We ran PBE0-D3(BJ) on gaseous Sn(vinyl)Cl3 and found that its permanent electric dipole moment is 3.52 D, its HOMO level is -9.07 eV, its calculated ε_LUMO − ε_HOMO is 7.01 eV, its ZPVE is 119.7 kJ mol⁻¹, its entropy at 298 K and standard pressure is 408 J/(mol K) and its harmonic vibrational frequency of the most intense IR band is 385 1/cm.
We ran rev-vdW-DF2 on gaseous Al(C8H13O3)3 (C8H13O3 has SMILES CC([O-])=CC(=O)OC(C)(C)C) (from the crystal with space group P21/c, 4 formula units per primitive cell) and found that its permanent electric dipole moment (μ) is 3.36 D and its d_avg(Al–O) is 1.895 Å.
When gaseous Cu(nacnac)(NMe3) (nacnac: N,N'-dimethyl-2,4-pentanediiminato) is calculated with PBE0-D3(BJ), the permanent electric dipole moment is 3.87 D, the HOMO level is -4.51 eV, the calculated ε_LUMO − ε_HOMO is 4.16 eV, the ZPVE is 829.6 kJ mol⁻¹, the entropy at 298 K and standard pressure is 568 J/(mol K) and the harmonic vibrational frequency of the most intense IR band is 2985 1/cm.
When gaseous MoSCl (name: chlorosulfidomolybdenum) is calculated with ωB97M-V without VV10//ωB97X-D3(BJ), the net dipole moment is 1.76 D.
We ran scalar-relativistic r2SCAN on an isolated Ba⁰–Hf⁰ atom pair (lowest electronic state located, positive if the negative end points away from Hf) and found that its μ at 1.5 Å separation is -1.12 D, its μ at 1.6 Å separation is -1.18 D, its μ at 1.8 Å separation is -1.66 D, its μ at 2 Å separation is -5.54 D, its μ at 2.2 Å separation is -5.65 D and its μ at 2.4 Å separation is -5.73 D.
We ran scalar-relativistic r2SCAN on an isolated F⁰–Hf⁰ atom pair (lowest electronic state located, positive if the negative end points away from Hf) and found that its μ at 1.1 Å separation is -2.94 D, its μ at 1.2 Å separation is -2.03 D, its μ at 1.3 Å separation is -1.29 D, its μ at 1.4 Å separation is -0.68 D, its μ at 1.5 Å separation is -0.16 D and its μ at 1.6 Å separation is 0.30 D.
When an isolated Cu⁰–Pb⁰ atom pair (lowest electronic state located, positive if the negative end points away from Pb) is calculated with scalar-relativistic r2SCAN, the μ at 0.35 Å separation is -2.43 D, the μ at 0.4 Å separation is -1.92 D, the μ at 0.45 Å separation is -4.34 D, the μ at 0.5 Å separation is -4.61 D, the μ at 0.6 Å separation is -3.12 D and the μ at 0.7 Å separation is -1.82 D.
When gaseous SiH(NCO) (name: hydrido(isocyanato)silicon) is calculated with ωB97M-V without VV10//ωB97X-D3(BJ), the net dipole moment is 1.40 D.
We ran ωB97M-V without VV10//ωB97X-D3(BJ) on gaseous PCl (name: phosphorus monochloride) and found that its net dipole moment is 0.52 D.
We ran rev-vdW-DF2 on gaseous Sc(C5H7O3)3 (C5H7O3 has SMILES COC(=O)C=C(C)[O-]) (from the crystal with space group P-1, 2 formula units per primitive cell, hypothetical packing copied from the Al analogue) and found that its permanent electric dipole moment (μ) is 2.52 D and its d_avg(Sc–O) is 2.103 Å.
When gaseous Ru(dmpd) (name: (2,4-dimethylpentadienyl)ruthenium) is calculated with ωB97M-V without VV10//ωB97X-D3(BJ), the net dipole moment is 1.79 D.
When gaseous Ru(acac)3 (from the crystal with space group P21/c, 4 formula units per primitive cell, an ordered model of a disordered crystal) is calculated with rev-vdW-DF2, the permanent electric dipole moment (μ) is 0.63 D, the lowest ω_harm is 27 1/cm and the d_avg(Ru–O) is 2.002 Å.
When gaseous Si(NH2)(OMe)3 is calculated with PBE0-D3(BJ), the permanent electric dipole moment is 1.12 D, the HOMO level is -7.48 eV, the calculated ε_LUMO − ε_HOMO is 7.23 eV, the ZPVE is 407.3 kJ mol⁻¹, the entropy at 298 K and standard pressure is 459 J/(mol K) and the harmonic vibrational frequency of the most intense IR band is 1151 1/cm.
When gaseous BH(NMe2)2 (name: bis(dimethylamino)borane) is calculated with ωB97M-V without VV10//ωB97X-D3(BJ), the net dipole moment is 1.06 D.
We ran ωB97M-V without VV10//ωB97X-D3(BJ) on gaseous ScCl2(NCO) (name: dichloro(isocyanato)scandium) and found that its net dipole moment is 0.51 D.
We ran scalar-relativistic r2SCAN on an isolated Zn⁰–Mo⁰ atom pair (lowest electronic state located, positive if the negative end points away from Mo) and found that its μ at 0.7 Å separation is 3.58 D, its μ at 0.8 Å separation is 4.00 D, its μ at 0.9 Å separation is 4.28 D, its μ at 1 Å separation is 5.05 D, its μ at 1.1 Å separation is 4.71 D and its μ at 1.2 Å separation is 4.62 D.